lead bromide, freestanding sheet, parallel-stacked bilayer with Br directly above non-interfacial Br; DFT (LDA); calculated smallest direct gap 2.566 eV
Hf2N2IBr, freestanding sheet, two monolayers stacked with a 180° twist, iodine above hafnium; AM05; calculated smallest direct gap 1.726 eV
ScSbSeTe2, freestanding sheet, two monolayers in the same orientation, tellurium above selenium; vdW-DF2 (remark: doubtful: the smearing may have much effect on the result); calculated smallest direct gap 0.177 eV
ordered In0.5Ga0.5S, freestanding sheet, two monolayers in the same orientation, sulfur above gallium; PBE+D3(BJ); calculated smallest direct gap 1.485 eV
WSeTe, freestanding sheet; PBE+D3(BJ); calculated smallest direct gap 1.499 eV
cadmium iodide, freestanding sheet, 2L, parallel orientation, I eclipsing I; GLLB-SC; calculated smallest direct gap 3.911 eV
Bi2Se2Te, freestanding sheet, two monolayers stacked with a 180° twist, selenium above tellurium; HSE06@PBE; calculated smallest direct gap 1.349 eV
molybdenum diselenide, freestanding sheet, two monolayers stacked with a 180° twist, selenium above molybdenum; DFT (LDA); calculated smallest direct gap 1.515 eV